Calculated properties

When neutral Fe on the Nb site (site 2 of 5) in Nb14WFe (P4/mmm) (32-atom cell, from the pure elements) is calculated with HSE06 (remark: doubtful: it includes the strain energy of another functional's geometry), the formation energy is 1.02 eV.
When Ti4ZnGeC2 (P-6m2) is calculated with HSE06, the mean density of states in a window of roughly ±0.2 eV centred on E_F is 0.322 states/eV per atom.